First-principles data

According to PBEsol on HSE06 geometries, N on C's site next to a vacancy of C in 4H-SiC (P63mc) (4H polytype, charge 0, spin 1/2, on the hexagonal site of C and the quasi-cubic site of C, about Cs symmetry, nucleus: C with 4 Si at 1.87 to 2.01 Å, 3.43 Å from the atom with the most spin, mean of 2 alike) has an isotropic ¹³C hyperfine coupling a of 31.8 MHz, an axial ¹³C hyperfine coupling b (A∥ = a + 2b) of 4.38 MHz and a net spin on the atom (in its Voronoi cell) of 0.046 electrons.